LAK on r²SCAN geometries predicts that an O atom (bonded to 1 In and 3 Zn; 2.77 Å from the defect) at interstitial H (charge -1; as H on metal; nearest metals Zn at 1.7 Å, Zn at 1.8 Å, Zn at 2.8 Å, Zn at 3.1 Å and In at 3.5 Å) in non-crystalline In-Zn oxide of metal composition In:Zn = 1:1 (remark: such values missed their lab check; a learned potential made the glass; usually not the lowest form at this charge) has a quadrupole coupling C_Q of ¹⁷O of -1.81 MHz.